DFT results

Ba2Ag3In (Cm)
functional: PET-OMat-S (machine-learned potential)
remark: without LO-TO splitting
highest zone-center phonon frequency: 117 cm-1